DFT results

Formula & Symmetry & System & Method & Result \\
\hline
ZrTi2Te4 & C2/m & - & LDA & D(E) averaged from about 0.2 eV below to about 0.2 eV above E$_{F}$ 0.826 states/eV per atom \\
orthorhombic Ni$_{3}$Al$_{2}$ & Fdd2, orthorhombic & - & PBEsol & D(E) averaged from about 0.2 eV below to about 0.2 eV above E$_{F}$ 0.563 states/eV per atom; shear modulus (VRH average) 73.96 GPa; Young's modulus (Voigt–Reuss–Hill average) 195.1 GPa; polycrystalline Poisson's ratio ν (Hill average) 0.319; isotropic aggregate V$_{P}$ 6.473 km/s; transverse elastic wave velocity in the polycrystal 3.339 km/s \\
hexagonal Y$_{4}$ZnC$_{2}$Bi & P$\bar{6}$m2, hexagonal & (11$\bar{2}$0) face, 9.1-Å-thick slab & LDA & D(E) averaged from about 0.2 eV below to about 0.2 eV above E$_{F}$ 0.345 states/eV per atom \\
trigonal In$_{3}$Cu$_{2}$Co$_{2}$Sb$_{3}$ & P3m1, trigonal & (11$\bar{2}$0) face, 6.2-Å-thick slab & r²SCAN & D(E) averaged from about 0.2 eV below to about 0.2 eV above E$_{F}$ 0.440 states/eV per atom \\
monoclinic VTeSe$_{4}$ & C2/m, monoclinic & 2D sheet, 2 ML & r²SCAN+D3(BJ) & D(E) averaged from about 0.2 eV below to about 0.2 eV above E$_{F}$ 0.204 states/eV per atom; electron spin polarization in an energy window around E$_{F}$ 50.43 %; largest single-site spin moment (m$_{max}$) 1.543 Bohr magnetons \\
Hf2TiMoN2 & Amm2 & (010) surface, 7.5 Å film & PBEsol & D(E) averaged from about 0.2 eV below to about 0.2 eV above E$_{F}$ 0.725 states/eV per atom \\
Hf$_{2}$Ni$_{4}$ZnIn & - & (10$\bar{1}$0)-oriented film, slab thickness of about 7 Å & vdW-DF-cx & D(E) averaged from about 0.2 eV below to about 0.2 eV above E$_{F}$ 0.596 states/eV per atom \\
Co2NiAl3 & P4/mmm & (110) surface, 8.0 Å film & EV93 & D(E) averaged from about 0.2 eV below to about 0.2 eV above E$_{F}$ 0.617 states/eV per atom \\